Calculated properties

With DFT (r2SCAN), we obtain for ZnCdMnNbO6 in P1 (ferromagnetic order) a maximum spin magnetic moment on a single atom of 3.387 μB.